formula; case; method; remark; result
bare CoSi2(111), ending in a Si-Co-Si trilayer; Co atom (bonded to 7 C, and to Si of the surface) of intact adsorbed CoCp(CO)2, coverage 0.91 per nm²; RPBE ΔSCF on r2SCAN+rVV10 geometries; "not checked against measurements; partly dissociated, with a bond stretched by over 18%; less sure for a transition metal in a compound"; core-level Co 2p3/2 binding-energy shift (relative to Co bonded to 7 C in gaseous CoCp(CO)2, after adding the adsorbate-free surface's work function) -1.69 eV
Co(0001) (clean surface); "surface Co atom (bonded to 9 Co, and to Mo of the adsorbate; 0.1 Å below the adsorbate-free surface's top heavy atom) beside the adsorbed product of the step MoO2Cl* → MoO2* + Cl* (earlier: MoO2Cl2 dissociates at its bond to Cl), adsorption density 1.19 nm⁻²"; PBEsol ΔSCF on r2SCAN+rVV10 geometries; "its lab check passed, but had no case like this; the product may have lower forms; about the mean of a spin-split line"; Co 2p3/2 binding energy shift relative to the substrate peak 0.09 eV